Simulation summary

formula; case; method; remark; result
amorphous Si:H at 10 at.% H concentration (cell composition H12Si108); reaction Si-H + CH3OH → Si-OCH3 + H2 of one molecule with one Si-H bond, at one 1.49 Å bond picked for a low product, with the attacked Si bonded to 1 H and 3 Si, and the leaving H to 1 Si; r²SCAN+rVV10; "a learned potential made the glass; some cells of the glass have a lower form"; "ZPE correction to the energy of the reactant complex (relative to the isolated molecule and pristine glass) 0.05 eV; ZPE correction to the TS energy (relative to the gas-phase molecule and the empty glass) -0.07 eV; zero-point contribution to the reaction energy (referenced to the isolated molecule and the empty glass, by-product in the gas phase) -0.18 eV"
amorphous SiOCN with 11% H (modelled as Si40O40N18C10H14); reaction Si-C + HBr → Si-Br + H-C of one molecule with one Si-C bond, at one 2.03 Å bond picked for a low transition state, with the attacked Si bonded to 1 O, 1 N and 2 C, and the leaving C to 4 Si at angles of 99°, 115° and 116° to the bond; r²SCAN+rVV10; the glass is a bond-switching model; "ZPE correction to the energy of the reactant complex (relative to the isolated molecule and pristine glass) 0.04 eV; reaction-energy zero-point correction ΔZPE (free gas and pristine glass as reference) 0.17 eV"
Ta2O5 (amorphous); reaction Ta-O + H2S → Ta-SH + H-O of one molecule with one Ta-O bond, at one 2.01 Å bond picked for a low transition state, with the attacked Ta bonded to 5 O, and the leaving O to 3 Ta at angles of 100° and 141° to the bond; r²SCAN+rVV10; a learned potential made the glass; ZPE correction to the energy of the reactant complex (relative to the isolated molecule and pristine glass) 0.12 eV
GeS2 (amorphous); reaction S-S + H2O → S-OH + H-S of one molecule with one S-S bond, at one 2.06 Å bond picked for a low transition state, with the attacked S bonded to 1 S and 1 Ge, and the leaving S to 1 S and 1 Ge at an angle of 100° to the bond; r²SCAN+rVV10; a learned potential made the glass; "ZPE correction to the energy of the reactant complex (relative to the isolated molecule and pristine glass) 0.05 eV; reaction-energy zero-point correction ΔZPE (free gas and pristine glass as reference) 0.01 eV"
hydrogen-free a-SiOC containing 9 at.% carbon (Si42C10O64 cell); reaction Si-O + HBr → Si-Br + H-O of one molecule with one Si-O bond, at one 1.65 Å bond picked for a low transition state, with the attacked Si bonded to 3 O and 1 C, and the leaving O to 2 Si at an angle of 92° to the bond; r²SCAN+rVV10; the glass is a bond-switching model; "ZPE correction to the energy of the reactant complex (relative to the isolated molecule and pristine glass) 0.04 eV; reaction-energy zero-point correction ΔZPE (free gas and pristine glass as reference) 0.14 eV"